Simulation summary

## Ga4Mg4AgK2NOF24 (#6)
DFT (r2SCAN) results
formation energy per atom: -2.95 eV/atom

## Ba5Ru2O9(O2) (C2/c)
DFT (r2SCAN) results
formation energy per atom: -2.27 eV/atom

## MoTiGe2 (#15), non-spin-polarized
DFT (r2SCAN) results
formation energy per atom: -0.40 eV/atom

## Mo2SnBa2N4 (#1)
DFT (r2SCAN) results
formation energy per atom: -0.75 eV/atom

## Ti3BO (#62)
DFT-PBEsol results
formation energy per atom: -1.50 eV/atom

## HfVOsAl (F-43m)
DFT (r2SCAN) results
formation energy per atom: -0.47 eV/atom

## RhCo2Si (#216)
DFT (r2SCAN) results
formation energy per atom: -0.32 eV/atom

## Tc4TaScBa6O18 (#186)
DFT (r2SCAN) results
formation energy per atom: -2.78 eV/atom

## IrNdPbLiO6 (#7)
DFT (r2SCAN) results
formation energy per atom: -1.87 eV/atom

## V2NbSe2 (#139)
r2SCAN+rVV10 results
formation energy per atom: -0.61 eV/atom

## IrPt2O6 (#60)
DFT (r2SCAN) results
formation energy per atom: -0.68 eV/atom

## PtSe (#166), non-spin-polarized
r2SCAN+rVV10 results
formation energy per atom: -0.32 eV/atom

## Fe3CoAl6 (P4/mmm)
DFT (r2SCAN) results
formation energy per atom: -0.28 eV/atom

## VNbSrKO6 (#98)
DFT (r2SCAN) results
formation energy per atom: -2.88 eV/atom

## TaBO4 (I41/amd)
hybrid DFT (HSE06) results
formation energy per atom: -2.80 eV/atom

## NiZnY2Se5 (#6)
r2SCAN+rVV10 results
formation energy per atom: -1.38 eV/atom

## YAuF6 (C2/m)
DFT (r2SCAN) results
formation energy per atom: -2.78 eV/atom

## MoGaCuO5 (#2)
DFT (r2SCAN) results
formation energy per atom: -1.75 eV/atom

## SrRu2SiBi2 (#129)
DFT (r2SCAN) results
formation energy per atom: -0.42 eV/atom

## ZnSrO (#12)
DFT (r2SCAN) results
formation energy per atom: -1.95 eV/atom

## GeTe (#166)
r2SCAN+rVV10 results
formation energy per atom: -0.07 eV/atom
experiment: GeTe (R3m): formation enthalpy -7.8 kcal/mol, or -0.169 eV/atom (298 K)

## Hf3O5 (#11)
DFT (r2SCAN) results
formation energy per atom: -3.51 eV/atom

## SiN2O7 (#1)
r2SCAN+rVV10 results
formation energy per atom: -1.05 eV/atom

## AlCo5Si2 (#71)
DFT (r2SCAN) results
formation energy per atom: -0.35 eV/atom